DFT (PBEsol) gives the (10-10) surface plane of Be3 Cd2 Se3 Te3 Zn1 (space group P31m, No. 157) (d_slab = 18.3 Å) an ionization potential of 5.34 eV.
r2SCAN+D3(BJ) gives the (100) surface plane of B1 In2 P3 (space group I-4m2, No. 119) (d_slab = 7.5 Å) an ionization potential of 4.67 eV.